Simulation summary

At the r²SCAN level, GaTaF6 [R-3] shows a heat of formation of -3.04 eV/atom.
According to r²SCAN, LiRu₄ZnP₄ (lithium ruthenium zinc phosphide) [Cmmm] has a heat of formation of -0.59 eV/atom.
According to r²SCAN, BaZnF4 [I41/a] has a heat of formation of -3.36 eV/atom.
At the r2SCAN+rVV10 level, MnThI₆ (manganese thorium iodide) [R3̄] shows a heat of formation of -1.12 eV/atom.